Computed values

## Cd₅OS₄ [I4̄m2, #119]
r2SCAN results
remark: without LO-TO splitting
highest-frequency Γ mode without LO–TO splitting: 368 1/cm

## Sr₂YAg₅S₆ [C2/m, #12]
r2SCAN results
remark: without LO-TO splitting
highest-frequency Γ mode without LO–TO splitting: 334 1/cm

## L12 FeNi₃
r2SCAN results
remark: without LO-TO splitting
highest-frequency Γ mode without LO–TO splitting: 291 1/cm

## Dy₆FeTe₂ [P6̄2m, #189]
r2SCAN+rVV10 results
remark: without LO-TO splitting
highest-frequency Γ mode without LO–TO splitting: 202 1/cm